Simulation summary

orthorhombic CoMo2Pt (space group Pmmm) / r2SCAN meta-GGA / 4d-projected local density of states at the Fermi level per eV per molybdenum atom 0.52 / 3d-projected local density of states at the Fermi level per eV per cobalt atom 0.40 / 5d-projected local density of states at the Fermi level per eV per platinum atom 0.19